Q: What does PET-OMat-S (machine-learned potential) give for aluminium arsenide ((001)-plane biaxial strain: -0.75%)?
A: The strain energy E_s is 0.943 meV per atom and the average in-plane stress (tensile positive) is -0.840 GPa.

Q: What does PET-OMat-S (machine-learned potential) give for AsTe2 in C2/m (+1.5% shear strain between [001] and [010])?
A: The strain energy E_s is 0.089 meV per atom and the stress in shear is 0.070 GPa.

Q: What does SOGGA11 give for HfMoSi2C4 in #156 ((0001)-plane biaxial strain: +1%)?
A: The strain energy E_s is 2.927 meV per atom and the average in-plane stress (tensile positive) is 3.875 GPa.

Task: estimate the DFT-r2SCAN result for indium mononitride (+1.5% uniaxial deformation along [1-100]).
Answer: strain energy E_s 1.645 meV per atom and applied uniaxial stress (σ > 0 for tension) 2.400 GPa

Task: estimate the PET-MAD-S 1.6 (machine-learned potential) result for vanadium aluminium carbide MAX phase in #194 (+3% uniaxial deformation along [1-100]).
Answer: strain energy E_s 8.846 meV per atom and applied uniaxial stress (σ > 0 for tension) 7.780 GPa

Q: What does DFT-PBEsol give for marcasite-type ruthenium dinitride (+4.5% [001] uniaxial strain, lateral dimensions fixed)?
A: The strain energy E_s is 24.77 meV per atom and the applied uniaxial stress (σ > 0 for tension) is 18.99 GPa.

Q: What does DFT-r2SCAN give for zirconium(IV) oxide in #29 ((010)-plane biaxial strain: +1%)?
A: The strain energy E_s is 2.603 meV per atom and the average in-plane stress (tensile positive) is 3.601 GPa.

Task: estimate the MACE-MPA-0 (machine-learned potential) result for BaZnTe2O7 in Ama2 (-3% biaxial strain in the (001) plane, other dimensions held).
Answer: strain energy E_s 16.14 meV per atom and average in-plane stress (tensile positive) -6.213 GPa

Q: What does DFT (LDA) give for B19 MoIr (-3% uniaxial deformation along [001]) (remark: doubtful)?
A: The strain energy E_s is 23.62 meV per atom.

Q: What does DFT-r2SCAN give for plumbic oxide in #12 (+1% uniaxial deformation along [010])?
A: The strain energy E_s is 0.729 meV per atom and the applied uniaxial stress (σ > 0 for tension) is 1.538 GPa.

Q: What does SevenNet-0 (machine-learned potential) give for ordered Sn0.25Si0.75 in #8 ((001)-plane biaxial strain: +3%)?
A: The strain energy E_s is 13.79 meV per atom and the average in-plane stress (tensile positive) is 3.022 GPa.

Q: What does PET-OMat-S (machine-learned potential) give for lanthanum nickel oxide (LaNiO4) in #2 (+2% [001] uniaxial strain, lateral dimensions fixed)?
A: The strain energy E_s is 2.677 meV per atom and the applied uniaxial stress (σ > 0 for tension) is 3.043 GPa.

Task: estimate the PET-OMat-S (machine-learned potential) result for β1-Cu3Al in #225 (+1.5% uniaxial deformation along [111]).
Answer: strain energy E_s 2.000 meV per atom and applied uniaxial stress (σ > 0 for tension) 3.398 GPa

Q: What does DFT-PBEsol give for wurtzite ZnS in P63mc (-1.5% uniaxial strain along [1-100])?
A: The strain energy E_s is 1.503 meV per atom and the applied uniaxial stress (σ > 0 for tension) is -1.395 GPa.

Q: What does EAM (force field) give for Au5Ag intermetallic in #65 (-1% uniaxial deformation along [010])?
A: The strain energy E_s is 0.247 meV per atom and the applied uniaxial stress (σ > 0 for tension) is -0.463 GPa.

Q: What does DFT-r2SCAN give for La2Ag4ZnIn3 intermetallic in #38 (shear strain of +4.5% between the [100] and [010] directions)?
A: The strain energy E_s is 4.681 meV per atom and the stress in shear is 1.340 GPa.